First-principles data

Task: estimate the HSE06@PBE result for Ca1 F4 Mg1 (P4/mmm).
Answer: computed band-gap energy 8.34 eV

Task: estimate the WC result for Ag1 F1 O1 Sr1 (P4/nmm) (2 GPa).
Answer: atomic volume 14.9 Å^3/atom

Task: estimate the WC result for Ba1 Mn4 O8 (R-3m) (same cell size and shape as CaMn4O8).
Answer: density of states within about 0.4 eV of the Fermi energy 0.395 states/eV per atom, near-EF spin polarization -99.78 % and highest spin magnetic moment among all atomic sites 2.352 μ_B

Task: estimate the GGA-PBEsol result for In1 N5 Sc3 Y1 (Cm).
Answer: electron effective mass m* 0.37 m0

Task: estimate the PBE+D3(BJ) result for As8 Te9 (R-3m).
Answer: ΔHf 0.00 eV atom⁻¹

Q: What does GGA-PBEsol give for Cd1 Mg1 O4 Zn2 (Cm) (under uniaxial strain of +3% in the [010] direction)?
A: The strain energy is 3.248 meV atom⁻¹ and the σ_uniaxial (tensile > 0) is 2.744 GPa.

Q: What does PET-OMAD-S (machine-learned potential) give for Sn3SiO8 (C2/m)?
A: The atomic volume is 11.0 Å^3/atom.

Task: estimate the revPBE result for Pd1 Pt1 Te2 (P-3m1) (1 GPa).
Answer: density of states within about 0.2 eV of the Fermi energy 0.539 states/eV per atom

Q: What does MACE-MPA-0 (machine-learned potential) give for Al2 N1 P1 (P3m1) (-0.75% isotropic strain within the (10-10) plane) (remark: without LO-TO splitting)?
A: The ω_max(Γ) is 653 cm-1.

As measured, Co3O4 (Fd-3m) has an ordered moment of 3.25 μB (for Co, 4.2 K, Co2+ site).
Q: What does GGA-PBEsol give for spinel Co3O4 (remark: not the ground state)?
A: The highest spin magnetic moment among all atomic sites is 2.099 μ_B.

Task: estimate the GGA-PBE result for Co3 Fe1 Mn1 Pd3 (P4mm) (+1.6% isotropic strain within the (001) plane).
Answer: strain perpendicular to the (001) plane -2.344 %

Task: estimate the LAK result for Ni8SiGe3 (P-6m2) (remark: doubtful: it includes the strain energy of another functional's geometry).
Answer: ΔHf -0.20 eV atom⁻¹